Computed values

amorphous SiO$_2$ with 4.1×10¹⁴ OH/cm², reaction O-H* + HfCl4 → O-HfCl3* + HCl at a full inhibitor layer of benzotriazole (bound by benzotriazole + OH* → C6H4N3* + H2O; 2.1 per nm²), 1.45 nm² surface unit cell, gas-phase pressure of 10 Pa by transition-state theory on optB88-vdW//r2SCAN+rVV10 (remark: not checked against measurements; one patch of a glass that a learned potential made; the slab has a lower form; with estimated vibrations) -> Arrhenius activation energy referenced to the adsorbed state at 250 °C 0.83 eV, log10 of the forward rate constant from the adsorbed state (s⁻¹) at 250 °C 5.1, log10 of the reactive uptake coefficient at 250 °C -1.0
amorphous Si$_3$N$_4$ surface with 4.3 NH$_2$ nm⁻² and 4.3 NH nm⁻², reaction CoCp(CO)2 → Co(C5H5)(CO)* + CO (CoCp(CO)2 = dicarbonyl(cyclopentadienyl)cobalt), 1.16 nm² surface unit cell, gas-phase pressure of 10 Pa by transition-state theory on HSE06-D3(BJ)//r2SCAN+rVV10 (remark: r2SCAN+rVV10 missed its lab check on sticking probabilities; a spin crossing wasn't calculated; its edge-sharing tetrahedra may be unusually reactive; its electronic state is in doubt; one patch of a glass that a learned potential made; the slab has a lower form; with estimated vibrations) -> Arrhenius activation energy referenced to the adsorbed state at 250 °C 1.16 eV, log10 of the forward rate constant from the adsorbed state (s⁻¹) at 250 °C 0.0, log10 of the reverse rate constant in s⁻¹ at 250 °C 10.1, log10 of the reactive uptake coefficient at 250 °C -10.3
bare amorphous HfO2, reaction HfCl4 → HfCl3* + Cl*, 1.19 nm² cell, gas at 10 Pa by transition-state theory on rev-vdW-DF2//r2SCAN+rVV10 (remark: this method missed its lab check on sticking probabilities; an unconfirmed saddle; one patch of a glass that a learned potential made; other bonds change too; the adsorbed molecule has a nearly broken bond; with estimated vibrations) -> Arrhenius activation energy referenced to the adsorbed state at 250 °C 0.07 eV, log10 of the forward rate constant from the adsorbed state (s⁻¹) at 250 °C 12.5, log10 of the forward turnover frequency in s⁻¹ at 250 °C, neglecting the reverse reaction 4.1